Computed values

At the HSE06 level, Pt on Si's site near the interface of Si4O5N2 on Si(001) (3.4 Å into the Si from interface 1) (remark: one site in one model; shallow levels aren't counted) shows a stable charge state at the Si VBM of 1 e and an equilibrium defect charge for the Fermi level at EC of Si of -1 e.
At the r2SCAN level, interstitial H near the interfaces of HfO2 over SiO2 on Si(001) (1.3 Å into the amorphous HfO2 from interface 3, the second interface of SiO2 with HfO2, bonded to 1 O at charge +1, bonded to 2 Hf at charge -1) (remark: one site in one model; shallow levels aren't counted; includes a wider rearrangement of the stack) shows a stable charge state at the Si VBM of 1 e and an equilibrium defect charge for the Fermi level at EC of Si of -1 e.
According to TASK, an O vacancy with added Cl near the SiO2/Si(001) interface (model 2) (0.8 Å into the Si from interface 1) (remark: one site in one model; shallow levels aren't counted; the passivant doesn't stay bonded at the defect) has a stable charge state at the Si VBM of 1 e and an equilibrium defect charge for the Fermi level at EC of Si of -1 e.
At the HSE06 level, an As-substituted Si dangling-bond site (two Si and one O back-bonds) near the Al2O3/Si(001) interface (0.6 Å into the Si from interface 2, the lower (001) face of Si against Al2O3) (remark: one site in one model; shallow levels aren't counted) shows a stable charge state at the Si VBM of -1 e and an equilibrium defect charge for the Fermi level at EC of Si of -2 e.
According to r2SCAN, a (V_N + 2H) defect near the interface of Si3N4 with the Si(001) substrate (0.3 Å into the amorphous Si3N4 from interface 1) (remark: one site in one model; shallow levels aren't counted) has a stable charge state at the Si VBM of 1 e and an equilibrium defect charge for the Fermi level at EC of Si of -1 e.
At the HISS level, a Si vacancy near the Si2N2O/Si(001) interface (2.3 Å into the Si from interface 1, at a site bonded to 4 Si) (remark: one site in one model; shallow levels aren't counted; a nearby site is lower; a lower state of another sort isn't counted; includes a wider rearrangement of the stack) shows a stable charge state at the Si VBM of 2 e and an equilibrium defect charge for the Fermi level at EC of Si of 0.00 e.
According to TASK, interstitial H near the HfO2/Si(001) interface (0.6 Å into the amorphous HfO2 from interface 2, the lower (001) face of Si against HfO2, bonded to 1 O at charge +1, bonded to 1 Si at charge -1) (remark: one site in one model; shallow levels aren't counted) has a stable charge state at the Si VBM of 1 e and an equilibrium defect charge for the Fermi level at EC of Si of -1 e.